First-principles data

When a neutral missing Cu atom (site 2 of 2) in NbCu₃Se₂S₂ (Cmm2, No. 35) (32-atom cell) is calculated with SCAN, the calculated largest energy gap near the Fermi level is 1.584 eV and the calculated electronic gap between occupied and empty levels is 0.000 eV.

When LiC (Immm, No. 71) (under -1.5% of biaxial strain in the (100) plane) is calculated with HSE06@PBE, the calculated largest energy gap near the Fermi level is 4.706 eV and the calculated electronic gap between occupied and empty levels is 4.706 eV.